SevenNet-0 (machine-learned potential) run on LaAgSeS (P3m1) (remark: without LO-TO splitting) finished: highest zone-center phonon = 271 cm⁻¹
rVV10 run on RhAlBr6 (rhodium aluminum bromide) (C2) finished: hole mass (harmonic mean over directions) = 1.945 m_e, shear modulus (Hill average) = 12.30 GPa, Young's modulus (Hill average) = 31.34 GPa, Poisson's ratio (Hill average) = 0.275